Calculated properties

BiLiKRb [P2$_1$/m] was studied in r2SCAN, where its CBM effective mass equals 0.14 mₑ.
Within HSE06, BiLi$_2$KS$_4$ [I$\bar{4}$2m] is found to have a CBM effective mass of 0.67 mₑ.
MgBeSe$_2$ [P$\bar{4}$m2] was studied in WC, where its CBM effective mass equals 0.27 mₑ.
Within r2SCAN, NaKTeBr$_4$Cl$_2$ [C2] is found to have a CBM effective mass of 1.29 mₑ.